First-principles data

PdMgTe in F-43m / the relaxation of a second structure type (r2SCAN) / DFT energy gap difference (PbFCl-type minus starting phase) 0.00 eV / volume change on transformation to the PbFCl-type structure -3.1 %
C14 Be2W in P63/mmc / r²SCAN / E_f -0.32 eV/atom
InCo2Ge in Fm-3m / r²SCAN / density 9.36 g/cm^3 / energy above the convex hull of competing phases 257 meV per atom / E_coh 3.73 eV/atom / D(EF) 0.36 per eV per atom
Pr2PbSi2Se8 in Cc / HSE06 (remark: 4f levels left out) / calculated Eg^dir 2.68 eV / calculated Eg (with SOC) 2.27 eV
Zr2Hf in P6/mmm / r²SCAN / density 8.83 g/cm^3 / energy above the convex hull of competing phases -20 meV per atom / D(EF) 0.67 per eV per atom
AlK3H6 in P21/c / r²SCAN / E_f -0.30 eV/atom
α-Al2O3 in R-3c / derived from G₀W₀@HSE06 / ΔEg (G₀W₀ − HSE06) 1.90 eV
Ruddlesden–Popper Zr2Ba3O7 / the RPA on formation and cohesion (on r2SCAN's orbitals) (remark: from hcp Zr) / RPA energy of formation ΔEf -3.48 eV/atom
BiSnLa in Cmcm / rev-vdW-DF2 / E_f -0.77 eV/atom
VLi2OF4 in Cmcm / r2SCAN+U / cell volume per atom 11.2 Å^3/atom
MnFe7 in Fm-3m / r²SCAN / total magnetic moment per atom 2.93 μB/atom
CaC2-III in C2/m, (111) surface / r2SCAN+rVV10 / E_surf 0.59 J m-2